| compound | space group | system | functional | remark | result | measured |
|---|---|---|---|---|---|---|
| Cl$_{2}$P$_{2}$TaY | #187 | - | r2SCAN+D3(BJ) | - | formation energy -0.4 eV/atom | - |
| InSe | #194 | - | revPBE | doubtful | mean Fermi velocity 6.624 10⁵ m/s | - |
| B$_{2}$CdO$_{6}$Zr | #148 | - | GGA-PBE | - | formation energy -2.5 eV/atom | - |
| 14H-CSi | - | under 5 GPa | GFN1-xTB (tight binding) | - | electron effective mass 0.64 m_e | CSi (phase not stated) at ambient pressure: electron mass 0.6 m_e |
| KLaO$_{6}$Zr$_{2}$ | #225 | - | GGA-PBE | - | density 5.251 g/cm³; mean distance to the nearest neighbour 2.254 Å; lattice constant a 8.327 Å; shortest distance from Zr to another atom 2.082 Å | - |
| SrFe2P4O14 | P-1 | -1.5% biaxial strain in the (001) plane | vdW-DF-cx | not the ground state | largest spin moment on one atom 4.093 μB | - |
| CFe$_{3}$Ti$_{3}$ | #227 | - | GGA-PBE | - | volume 12 Å³/atom | - |
| AsP$_{6}$Ru$_{16}$V$_{6}$ | #225 | - | GGA-PBE | - | formation energy -0.2 eV/atom | - |
| PdPtSi$_{2}$ | #11 | uniaxially strained by -1.5% along [010], zero transverse strain | PET-OMat-S (machine-learned potential) | - | energy relative to the unstrained cell 2.311 meV/atom; uniaxial stress, positive in tension -3.261 GPa | - |
| Cr$_{2}$S$_{3}$ | #148 | - | PET-OMat-S (machine-learned potential) | - | volume 17 Å³/atom | - |
| CdI2-type HfS$_{2}$ | - | - | LDA | - | lowest optical phonon at the zone centre (negative if imaginary) 155.0 cm⁻¹ | - |
| AuHgLu$_{6}$ | #200 | - | AM05 | - | density of states within about 0.2 eV of the Fermi level 1.247 states/eV per atom | - |
| AgCo$_{2}$Cu$_{2}$ | #12 | uniaxial strain ε = -2% along [001] | GGA-PBEsol | - | density of states within about 0.2 eV of the Fermi level 0.972 states/eV per atom; spin polarisation near the Fermi level -67.60 %; largest spin moment on one atom 1.617 μB; energy relative to the unstrained cell 1.126 meV/atom; uniaxial stress, positive in tension -1.210 GPa | - |
| YGaN2 | P-3m1 | - | GGA-PBE | - | hole mass (harmonic mean over directions) 0.442 m_e | - |
| GeSe | - | 2D slab | GGA-PBE | without LO-TO splitting | highest zone-center phonon 232 cm-1 | - |
| Al$_{2}$BiO$_{6}$Sc | #164 | - | PET-OMat-S (machine-learned potential) | - | elastic constant C44 116.6 GPa | - |